Crystal & System & Method & Remark & Energy of mixing from BiSbSe2Te and BiSbS2Te as such sheets [meV/atom] \\
\hline
Bi4Sb4Se7STe4 & sheet & DFT (PBEsol) & doubtful: the cell and its end members may not have kept one structure & 0.739 \\